Task: estimate the PET-MAD-S 1.6 (machine-learned potential) result for FrRbCu2Te2 (space group Cm).
Answer: formation energy -0.70 eV per atom

Q: What does DFT (PBEsol) give for Rb2InGaAs2O (space group No. 8)?
A: The formation energy is -0.79 eV per atom.